First-principles data

formula  space group  functional  calculated least direct gap by G0W0 with spin-orbit coupling [eV]  calculated excess of the least direct gap over the band gap by G0W0 with spin-orbit coupling [eV]
monoclinic C₂H₆P₂S₆  P2₁/c, #14  G₀W₀@r2SCAN  3.76  0.02
orthorhombic Cd₂MgSe₃  Imm2, #44  G₀W₀@r2SCAN (with r2SCAN's spin-orbit coupling added)  2.44  0.00
tetragonal Ca₂InN₄P  I4̄, #82  G₀W₀@r2SCAN (with r2SCAN's spin-orbit coupling added)  4.52  0.56
breyite (CaSiO3)  P-1  G₀W₀@r2SCAN  7.98  0.00
orthorhombic BiCsHgTe₃  Cmcm, #63  G₀W₀@r2SCAN (with r2SCAN's spin-orbit coupling added)  0.80  0.09
AgIn4AlSe8  P2  G₀W₀@r2SCAN (with r2SCAN's spin-orbit coupling added)  1.56  0.13
cubic Cs₃Se₄V  I4̄3m, #217  G₀W₀@r2SCAN (with r2SCAN's spin-orbit coupling added)  2.99  0.00
tetragonal BLiS₂  I4̄2d, #122  G₀W₀@r2SCAN  3.96  0.00